First-principles data

We ran rev-vdW-DF2 on adsorbed HCO on Rh(111) (cyclopentadienyl precoverage 1.9 nm⁻²) (1.57 nm² cell) and found that its shortest adsorbate-to-substrate C–Rh bond distance is 2.05 Å, its shortest adsorbate-to-substrate O–Rh bond distance is 2.11 Å, its adsorbate C–H bond length is 1.11 Å and its adsorbate C–O bond length is 1.30 Å.
When the Wᵢ defect in m-HfO₂ (net spin 0 μB at charge 0 and 1 μB at charge -1) is calculated with DD-r2SCAN (remark: the spin is unsure; a lower electronic state was found; such values missed their lab check), the vertical excitation energy from the defect level to the CBM, initial charge state -1 is 2.11 eV.
When Si–O bond cleavage in Si(OSiH₃)F₂-OSiH₃ (a cluster model of SiO₂) by H₃PO₄ in aqueous solution (4 further explicit waters, etchant at 1 mol/L, associative path) is calculated with ωB97M-V/SMD//B3LYP-D4 (remark: this method missed its lab check), the maximum Gibbs energy rise from the reactants or any minimum to a later transition state at 25 °C is 55.5 kJ mol⁻¹, the log10 of the Eyring rate constant per bond (s⁻¹) at 25 °C and 1 M etchant is 3.1 and the log10 k_Eyring (second order, per bond, k in L mol⁻¹ s⁻¹, dilute limit, 25 °C) is 3.1.
We ran HSE06 on r2SCAN geometries on an O atom (neighbours Ga at 1.85 Å (which has 4 O), Ga at 1.86 Å (3 O), Zn at 1.91 Å (4 O); 2.82 Å from the defect) at an O vacancy holding one H (charge 0; as H on metal; the missing O was bonded to 1 Ga and 2 Zn; nearest metals Ga at 1.7 Å, Zn at 2.0 Å, Zn at 2.1 Å, Ga at 2.9 Å and Zn at 3.3 Å) in non-crystalline Ga-Zn oxide of metal composition Ga:Zn = 1:1 (remark: not checked against measurements; a learned potential made the glass; it may ionize in a larger cell; this form is never the stable one in HSE06) and found that its ¹⁷O isotropic hyperfine coupling constant is -96.0 MHz, its oxygen-17 principal hyperfine parameter A of smallest magnitude is -90.0 MHz, its intermediate-magnitude ¹⁷O A-tensor principal component is -91.0 MHz and its ¹⁷O hyperfine coupling A_zz (largest-magnitude principal value) is -108 MHz.
We ran r2SCAN on an O atom (bonded to 2 In and 1 Ga at 1.89 to 2.10 Å) in amorphous In-Ga oxide (In:Ga = 1:2) (defect-free, quenched sample 5) (remark: such values missed their lab check; a learned potential made the glass) and found that its ¹⁷O C_Q is 4.99 MHz and its asymmetry parameter of the nuclear quadrupole interaction is 0.54.
We ran HSE06 on r2SCAN geometries on an O atom (bonded to 2 In, 1 Ga and 1 Zn; 2.60 Å from the defect) at an O vacancy holding one H (charge -1; as H on metal; the missing O was bonded to 1 In, 1 Ga and 1 Zn; nearest metals Ga at 1.5 Å, In at 1.8 Å, Zn at 2.1 Å, In at 3.6 Å and In at 3.6 Å) in amorphous In-Ga-Zn oxide (In:Ga:Zn = 2:1:1) (remark: such values missed their lab check; a learned potential made the glass; it may ionize in a larger cell; metals trap two of the electrons, and in HSE06 such forms are almost never as stable as charge +1) and found that its ¹⁷O C_Q is 3.41 MHz.
We ran LDA on HfO₂ (polar orthorhombic Pca2₁) doped with Ca on 6.25% of the cation sublattice and charge-balanced by vacancies on 3.12% of O sites ((111) film at -2% biaxial strain, one quasi-random Hf30Ca2O62 cell, uniform polarization reversal with oxygen crossing the cation planes, through Pbcm) (remark: not checked against measurements) and found that its ferroelectric switching barrier is 140.2 meV per formula unit, its reaction energy of polarization switching, E_final − E_initial, without dopant rearrangement is 1.1 meV per formula unit and its P_s along c (ΔP/2) is 63.8 μC cm⁻².
When N₂H₄ adsorbed on the hydroxylated (0001) surface of wurtzite ZnO with 5.6 bridging OH per nm² (coverage 0.92 per nm², intact) is calculated with HSE06-D3//r2SCAN+rVV10 (remark: not checked against measurements; the slab has an unscreened polarization field; a bond of the surface opens), the adsorption energy, defined as E(adsorbate/surface) − E(surface) − E(free adsorbate) is -1.68 eV.